First-principles data

compound, space group, system, method, remark, net p spin on the atom (in its PAW sphere) [electrons]
ordered Hf0.5Zr0.5O2, "Pc, No. 7", "H–Ga complex (H_{i}–Ga_{Hf}), polar orthorhombic phase, Hf and Zr in alternate (001) planes, charge -1, spin 1/2, about C1 symmetry, nucleus: O with 1 Ga at 1.87 Å, 1 Hf at 2.08 Å and 1 Zr at 2.13 Å, 1.87 Å from the atom with the most spin", DFT-HSE06, this charge is never the stable one, 0.043